Simulation summary

At the MACE-MPA-0 (machine-learned potential) level, AlOsKH6 (P312, no. 149) (remark: without LO-TO splitting) shows a highest zone-center phonon frequency of 1970 cm-1.
According to MEAM (force field), Ni7Pt5 (P2, no. 3) (remark: without LO-TO splitting) has a highest zone-center phonon frequency of 259 cm-1.
According to DFT (PBEsol), MnNi5Zn6 (Immm) (remark: without LO-TO splitting) has a highest zone-center phonon frequency of 270 cm-1.
According to DFT (PBEsol), Ba2MnSO6 (P4/mmm) (remark: not the ground state; without LO-TO splitting) has a highest zone-center phonon frequency of 466 cm-1.
According to rev-vdW-DF2, BaTiP2 (R-3m) (remark: without LO-TO splitting) has a highest zone-center phonon frequency of 295 cm-1.
According to PET-OMat-S+D3(BJ) (machine-learned potential), C6H8N2O2 (P21/c) (at 1.5 GPa) (remark: without LO-TO splitting) has a highest zone-center phonon frequency of 3141 cm-1.
According to PET-OMat-S (machine-learned potential), WAs (I4_1md, no. 109) (using the TaAs cell parameters) (remark: without LO-TO splitting) has a highest zone-center phonon frequency of 242 cm-1.
At the DFT (PBEsol) level, Hf4Pt3Ag (Pm) (remark: without LO-TO splitting) shows a highest zone-center phonon frequency of 176 cm-1.
According to DFT (PBEsol), PbNiLuLi (F-43m, no. 216) (remark: without LO-TO splitting) has a highest zone-center phonon frequency of 365 cm-1.
At the DFT (PBEsol) level, Pd5NbSi (P4/mmm, no. 123) (remark: without LO-TO splitting) shows a highest zone-center phonon frequency of 361 cm-1.
At the MACE-MPA-0 (machine-learned potential) level, RuNb5Ge2 (P-4m2, no. 115) (remark: without LO-TO splitting) shows a highest zone-center phonon frequency of 244 cm-1.
At the MACE-MPA-0 (machine-learned potential) level, Sc4RhCu3 (P4/mmm) (remark: without LO-TO splitting) shows a highest zone-center phonon frequency of 200 cm-1.
At the DFT (PBEsol) level, Rh2GeAs (Pmc2_1, no. 26) (remark: without LO-TO splitting) shows a highest zone-center phonon frequency of 284 cm-1.
At the DFT (PBEsol) level, SnTaBa2O6 (P4/mmm, no. 123) (remark: without LO-TO splitting) shows a highest zone-center phonon frequency of 654 cm-1.
According to MACE-MPA-0 (machine-learned potential), Ni4Co4Mn (I4/mmm, no. 139) (remark: without LO-TO splitting) has a highest zone-center phonon frequency of 235 cm-1.
According to DFT (r2SCAN), Mn4Co3Pd (P4/mmm) (remark: without LO-TO splitting) has a highest zone-center phonon frequency of 313 cm-1.